Computed values

Within DFT (r2SCAN), tetragonal ScHgH [No. 129] is found to have an electrical resistivity of a square nanowire 8 nm wide at 300 K (r2SCAN) of 64.1 uOhm cm.

Within DFT (r2SCAN), tetragonal ZrIn2 [No. 141] is found to have an electrical resistivity of a square nanowire 8 nm wide at 300 K (r2SCAN) of 48.1 uOhm cm.

Cs2Cd2SnSb [P4mm] was studied in DFT (r2SCAN), where its electrical resistivity of a square nanowire 8 nm wide at 300 K (r2SCAN) equals 49.2 uOhm cm.

cubic LiRhPdGe [No. 216] was studied in DFT (r2SCAN), where its electrical resistivity of a square nanowire 8 nm wide at 300 K (r2SCAN) equals 32.2 uOhm cm.

Li2PtH3 [Immm] was studied in DFT (r2SCAN), where its electrical resistivity of a square nanowire 8 nm wide at 300 K (r2SCAN) equals 7.6 uOhm cm.

tetragonal YCoIn5 [No. 123] was studied in DFT (r2SCAN), where its electrical resistivity of a square nanowire 8 nm wide at 300 K (r2SCAN) equals 27.0 uOhm cm.

Within DFT (r2SCAN), rhombohedral LiSn2As2 [No. 166] is found to have an electrical resistivity of a square nanowire 8 nm wide at 300 K (r2SCAN) of 109.8 uOhm cm.

cubic LiMgNiIn [No. 216] was studied in DFT (r2SCAN), where its electrical resistivity of a square nanowire 8 nm wide at 300 K (r2SCAN) equals 16.5 uOhm cm.